First-principles data

Formula & System & Method & Remark & Result \\
\hline
Si–O bond cleavage in Si(OH)2F-OSi(OH)3 (a cluster model of SiO2) by HF in aqueous solution & extra explicit waters: 2, etchant: 1 M, mechanism: associative & ωB97M-V/SMD//B3LYP-D4 & this method missed its lab check & Gibbs energy of activation at 25 °C taken as the largest increase from the reactants or any preceding minimum 42.1 kJ mol⁻¹; log10 of the reaction rate per bond in 1/s from the Eyring equation at 25 °C with 1 M etchant 5.4; common logarithm of the per-bond second-order rate constant k_2 in L mol⁻¹ s⁻¹ (Eyring theory, 25 °C, infinite dilution) 5.4 \\
the aqueous cleavage of the Si-C bond of Si(OH)F2-CH2SiH3 (a cluster model of SiC or SiCO) by F⁻ with NH4⁺ & 3 further explicit waters, etchant at 1 mol/L, its parts already together, associative path & LC-ωPBE-D3(BJ)/SMD//B3LYP-D4 & this method missed its lab check; B3LYP-D4 and ωB97M-V disagree, so the saddle may be misplaced & Gibbs energy of activation at 25 °C taken as the largest increase from the reactants or any preceding minimum 142.6 kJ mol⁻¹; log₁₀(k_TST/s⁻¹) per bond (25 °C, [preassociated etchant] = 1 M) -12.2 \\
solution-phase Si-Si bond oxidation of Si(OH)3-Si(SiH3)3 (Si cluster model, oxidizer: H2O2, solvent: water) & 3 extra explicit H2O, [etchant] = 1 M, multistep oxidation pathway & r2SCAN-D4/SMD//B3LYP-D4 & this method missed its lab check & Gibbs energy of activation at 25 °C taken as the largest increase from the reactants or any preceding minimum 66.4 kJ mol⁻¹; log10 of the reaction rate per bond in 1/s from the Eyring equation at 25 °C with 1 M etchant 1.2 \\
aqueous cleavage of the In-O bond of In(OH)2(H2O)-OGa(OH)2(H2O) (a cluster model of an oxide of In, Ga, Zn or Sn, such as IGZO or ITO) by H2O2 (keeping its O-O bond) & 3 additional explicit waters, etchant concentration 1 mol/L, via initial coordination of the entering group to the metal & ωB97M-V/C-PCM//B3LYP-D4 & this method missed its lab check; the metal has fewer neighbors than in many solids, so may react far more easily than its film; the metal may hold too few waters; ωB97M-V's barriers on metals are below measured ones; forms with a further bridge, which can be much lower, were left out & Gibbs energy of activation at 25 °C taken as the largest increase from the reactants or any preceding minimum 37.8 kJ mol⁻¹; log10 of the reaction rate per bond in 1/s from the Eyring equation at 25 °C with 1 M etchant 6.2 \\